Calculated properties

At the DFT (r2SCAN) level, Pd4Zn (R-3m) shows a N(EF) of 0.72 per eV per atom. According to DFT (r2SCAN), YPd6Sn (P4/mmm) has a shortest Pd–Pd bond length of 2.80 Å, a shortest Pd–Sn bond length of 2.80 Å and a shortest Y–Pd bond length of 2.88 Å. According to DFT (r2SCAN), RbPtPb2 (Cmcm) has an imaginary part of the interband dielectric function at 3 eV of 9.5 and an imaginary part of the interband dielectric function at 5 eV of 6.7. According to hybrid DFT (HSE06), Li2CaNiF6 (R3) has a calculated Eg of 6.60 eV. At the DFT (r2SCAN) level, Ba3AgGa2 (Cmmm) shows a perceptual lightness L* of 80, a CIELAB a* of 2, a b* of 3 and a C* (CIELAB color) of 4. At the r²SCAN+U+rVV10 level, NaAgCoBr4 (I-4) shows a depth of the other spin channel's band edge below the valence band maximum of 0.06 eV and an opposite-spin conduction band edge above the CBM of 0.64 eV. According to DFT (r2SCAN), Zr3RhPd2 (Cmmm) (remark: metallic, and in good metals electrons carry most of the heat) has a bulk/shear modulus ratio of 8.18, a P-wave velocity VP of 4.45 km/s, a shear wave velocity of 1.44 km/s, a mean sound velocity vm of 1.64 km/s, a Debye temperature θD of 185 K and a lower limit of lattice thermal conductivity of 0.59 W/(m K). According to DFT (r2SCAN), Y2NiSb2 (P63/mmc) has an average atomic basin volume of yttrium from Bader analysis of 16.4 Å³, an average atomic basin volume of nickel from Bader analysis of 17.5 Å³ and an average atomic basin volume of antimony from Bader analysis of 36.0 Å³. At the r²SCAN+rVV10 level, Cs2AgCmI6 (Fm-3m) shows a principal EFG component Vzz at the Cs site of 0.00 ×10²¹ V/m², a principal EFG component Vzz at the Ag site of 0.00 ×10²¹ V/m², a principal EFG component Vzz at the I site of 19.5 ×10²¹ V/m², an asymmetry parameter of the electric field gradient at I of 0.00, a size of the I NMR quadrupolar coupling CQ of 325 MHz and a highest zero-field quadrupole resonance frequency of the I nuclei of 97.4 MHz. At the r²SCAN+U level, RbCoFeF6 (P-1) shows a cell volume per atom of 15.6 Å³ per atom. According to r²SCAN+U, NiGeF6 (P-31c) has an energy above the convex hull of 15 meV atom⁻¹ and a mass density of 4.59 g/cc. According to DFT (r2SCAN), CaU3P4 (Cmmm) has an imaginary part of the interband dielectric function at 3 eV of 9.5 and an imaginary part of the interband dielectric function at 5 eV of 6.6.